Calculated properties

With hybrid DFT (HSE06), we obtain for Al on Ga's site next to Fe on Ga's site in β-Ga2O3 in C2/m (charge 0, spin 5/2, on the Ga site with 6 O at a mean 2.00 Å and the Ga site with 6 O at a mean 2.00 Å, about C1 symmetry, nucleus: Fe with 6 O at 1.96 to 2.14 Å, part of the defect and with the most spin) (remark: transition-metal guests' couplings missed their lab check; the orbital term is left out, and may be large) an isotropic ⁵⁷Fe hyperfine coupling constant A_iso of -20.7 MHz and an axial component T of the ⁵⁷Fe hyperfine tensor (A∥ = a_iso + 2T) of 0.09 MHz.
Calculations on substitutional Fe on the La site in hexagonal lanthana (charge +3, spin 2, about C1 symmetry, nucleus: Fe with 4 O at 1.70 to 1.73 Å, part of the defect and with the most spin) with hybrid DFT (HSE06) (remark: transition-metal guests' couplings missed their lab check; this charge is never the stable one; a lower, rearranged state exists; the orbital term is left out, and may be large) yield an isotropic ⁵⁷Fe hyperfine coupling constant A_iso of -9.66 MHz and an axial component T of the ⁵⁷Fe hyperfine tensor (A∥ = a_iso + 2T) of -1.29 MHz.
With r²SCAN on HSE06 geometries, we obtain for a pair made of substitutional F on the N site and substitutional Fe on the Ga site in gallium(III) nitride (charge +2, spin 5/2, about Cs symmetry, nucleus: Fe with 3 N at 1.91 to 1.92 Å and 1 F at 2.10 Å, part of the defect and with the most spin) (remark: transition-metal guests' couplings missed their lab check; the orbital term is left out, and may be large) an isotropic ⁵⁷Fe hyperfine coupling constant A_iso of -2.78 MHz and an axial component T of the ⁵⁷Fe hyperfine tensor (A∥ = a_iso + 2T) of -0.27 MHz.